Computed values

Calculations on the reaction TiCpCl3* → Ti(cyclo[CCHCHCHCH])Cl3* + H* on Al-terminated γ-TiAl(110) precovered with 17.5 Al per nm² (1.37 nm² cell) with rev-vdW-DF2 (remark: this method missed its lab check on clean surfaces' barriers; an adsorbed state may be short-lived; the barrier may be too low, as DFT didn't follow the whole path; the saddle is mainly another motion than the bond's breaking) yield an activation barrier from the adsorbed reactant of 1.20 eV.
With optB88-vdW//rev-vdW-DF2, we obtain for the reaction SiH3N(CH3)2* → SiH2N(CH3)2* + H* on Si-terminated tetragonal WSi2(112) precovered with 9.6 CO per nm² (1.24 nm² cell) (remark: the same calculation in rev-vdW-DF2 missed its lab check on clean surfaces' barriers; the surface itself rearranges; the layer rearranges into a lower form than its reference; an adsorbed state may be short-lived; the layer has a lower arrangement that the search missed; the barrier may be far too high, as the path may not begin at the reactant's lowest pose; the saddle has no imaginary mode on a rigid slab; counts from the reactant's rearranged layer; the search may have missed a lower arrangement of the layer; may include a further rebuilding of the surface; the layer is metastable) an activation barrier from the adsorbed reactant of 0.73 eV.
Calculations on the reaction Rh(EtCp)(CO)2* → Rh(CO)2* + (EtCp)* on Rh(111) precovered with 1.3 (EtCp) per nm² (1.57 nm² cell) with optB88-vdW//rev-vdW-DF2 (remark: the same calculation in rev-vdW-DF2 missed its lab check on clean surfaces' barriers; only an estimate, as no saddle converged) yield an activation barrier from the adsorbed reactant of 1.15 eV and an energy of the transition state relative to the gas-phase reactant of -2.42 eV.
With RPBE//rev-vdW-DF2, we obtain for SiHCl3* ⟶ SiCl3* + H* on a 20.2 nm⁻² Rh-precovered, Si-terminated RhSi(011) surface (MnP type, b < a < c) (1.58 nm² cell) (remark: an adsorbed state may be short-lived; it may split as it lands; the path may rise further; only an estimate, as no saddle converged; further bonds break past the saddle; the reactant is unbound in this method, so this means little) an activation barrier from the adsorbed reactant of 0.27 eV.